Calculated properties

In$_{3}$Pd$_{2}$PtZr$_{3}$ [P$\bar{6}$2m, #189]; r2SCAN meta-GGA; free-carrier plasma energy without interband screening 2.53 eV; minimum Drude plasma frequency over polarization directions 0.67 eV; ħω of the lowest plasmon 12.41 eV; fraction of incident sunlight absorbed by an opaque specimen 45 %; visible transmittance T$_{vis}$ at a film thickness of 10 nm 19 %; hyperbolic bandwidth 0.29 eV
BaCu4Sb2 [R-3m]; r2SCAN meta-GGA; mean interband ε″ (800–2500 nm) 10
CrNiRh$_{2}$ [P4/mmm, #123]; r2SCAN meta-GGA; average Cr Bader charge 0.97 e; average Ni Bader charge 0.00 e; average Rh Bader charge -0.48 e
Y2FeSbO7 [Imma]; r2SCAN+U shifted to the HSE06 gap; optical absorption edge at 1 μm⁻¹ (direct transitions only) 3.60 eV; computed excess of the optical onset over the energy gap 0.20 eV; optical absorption edge at 10 μm⁻¹ (direct transitions only) 4.53 eV; optical absorption coefficient for vertical transitions at a wavelength of 589 nm 0.00 per μm; η$_{max}$ of an ideal 0.5 μm thick solar cell (direct transitions only) 0.8 %
Ga$_{12}$HfY$_{3}$ [P4/mmm, #123]; r2SCAN meta-GGA; nearest-neighbour spacing d(Ga–Ga) 2.88 Å; NN Hf–Ga separation 2.88 Å; NN Y–Ga separation 2.97 Å
Br$_{3}$Cl$_{4}$Cs$_{8}$F [C2/m, #12]; r2SCAN+rVV10; E$_{f}$ -2.24 eV per atom
Cl$_{4}$HgU [C2/c, #15]; r2SCAN+rVV10; computed E$_{g}$ 0.85 eV
Al$_{2}$Cu$_{2}$Zr [I4/mmm, #139]; r2SCAN meta-GGA; free-carrier plasma energy without interband screening 5.17 eV; minimum Drude plasma frequency over polarization directions 4.61 eV; ħω of the lowest plasmon 15.41 eV; fraction of incident sunlight absorbed by an opaque specimen 42 %; visible transmittance T$_{vis}$ at a film thickness of 10 nm 24 %; hyperbolic bandwidth 0.00 eV